{"formula": "pristine Ru(0001) compared to a-SiO2 with a surface OH density of 4.1 per nm²", "case": "initial uptake of RuO4 after the inhibitor thiophene (100 Pa; a layer with a one-molecule gap in each cell wherever it stays), P_prec = 10 Pa", "xc": "transition-state theory on r2SCAN+rVV10 (no better than guessing on published processes)", "remark": "this method missed its lab check on sticking probabilities; first steps on ideal surfaces, not a film's selectivity; one patch of a glass that a learned potential made; the limits are for a further step that takes 1 s or no time; the slab has a lower form; this approach missed its lab check on selectivity; uptake on Ru(0001) may be too high", "lower limit of log10 of the uptake-rate ratio Ru(0001)/SiO2 at 150 °C": 11.3, "lower limit of log10 of the uptake-rate ratio Ru(0001)/SiO2 at 250 °C": 10.0, "lower limit of log10 of the uptake-rate ratio Ru(0001)/SiO2 at 350 °C": 9.1, "upper estimate of log10 of the uptake rate on Ru(0001) relative to SiO2 at 150 °C": 23.4, "upper estimate of log10 of the uptake rate on Ru(0001) relative to SiO2 at 250 °C": 22.0, "upper estimate of log10 of the uptake rate on Ru(0001) relative to SiO2 at 350 °C": 21.1}